Q: What does B3LYP give for Al4PAs2Sb [R3m] (-0.5% uniaxial strain along [0001])?
A: The computed energy band gap is 1.73 eV.

Q: What does DFT-HSE06 give for monoclinic SnSi4Ge5 [Cm, monoclinic] (+0.8% strain applied along the [001] axis)?
A: The computed smallest direct gap is 1.202 eV.